With r²SCAN, we obtain for SrCa2Pd2Pt7 [R-3m] a modulus of the calcium nuclear quadrupole coupling e²Qq/h of 0.334 MHz, a highest ν_NQR(Ca) of 0.072 MHz, an EFG tensor eigenvalue Vzz for Pd of -7.05 ×10²¹ V/m², a quadrupole asymmetry parameter for palladium of 0.00, a modulus of the palladium nuclear quadrupole coupling e²Qq/h of 112 MHz and a highest ν_NQR(Pd) of 33.7 MHz.

Calculations on Cs2LiVCl6 [P-3m1] with r²SCAN+U+rVV10 yield a modulus of the lithium nuclear quadrupole coupling e²Qq/h of 0.038 MHz, a highest ν_NQR(Li) of 0.019 MHz, an EFG tensor eigenvalue Vzz for V of 7.33 ×10²¹ V/m², a quadrupole asymmetry parameter for vanadium of 0.53, a modulus of the vanadium nuclear quadrupole coupling e²Qq/h of 9.22 MHz and a highest ν_NQR(V) of 1.92 MHz.

With r²SCAN+rVV10, we obtain for C6H4N3NaO3S [P2_1/c] a modulus of the sulfur nuclear quadrupole coupling e²Qq/h of 2.74 MHz and a highest ν_NQR(S) of 1.52 MHz.

Calculations on K2Li2ThSe4 [C2/m] with r²SCAN+rVV10 yield a modulus of the lithium nuclear quadrupole coupling e²Qq/h of 0.031 MHz, a highest ν_NQR(Li) of 0.018 MHz, an EFG tensor eigenvalue Vzz for Th of 13.3 ×10²¹ V/m², a quadrupole asymmetry parameter for thorium of 0.10, a modulus of the thorium nuclear quadrupole coupling e²Qq/h of 1000 MHz and a highest ν_NQR(Th) of 299 MHz.

With r²SCAN+U, we obtain for CoPtCrO6 [C2/c] a modulus of the chromium nuclear quadrupole coupling e²Qq/h of 14.0 MHz and a highest ν_NQR(Cr) of 7.02 MHz.

With r²SCAN, we obtain for MgCoRu2C [P4/mmm] a modulus of the cobalt nuclear quadrupole coupling e²Qq/h of 21.3 MHz, a highest ν_NQR(Co) of 4.56 MHz, an EFG tensor eigenvalue Vzz for Ru of 9.81 ×10²¹ V/m², a quadrupole asymmetry parameter for ruthenium of 0.74, a modulus of the ruthenium nuclear quadrupole coupling e²Qq/h of 109 MHz and a highest ν_NQR(Ru) of 30.1 MHz.

With r²SCAN, we obtain for Cu6MnTaS8 [P-4m2] a modulus of the tantalum nuclear quadrupole coupling e²Qq/h of 91.1 MHz and a highest ν_NQR(Ta) of 19.5 MHz.

With r²SCAN+rVV10, we obtain for CaLaAuTe3 [P2_1/m] a modulus of the lanthanum nuclear quadrupole coupling e²Qq/h of 6.33 MHz and a highest ν_NQR(La) of 1.26 MHz.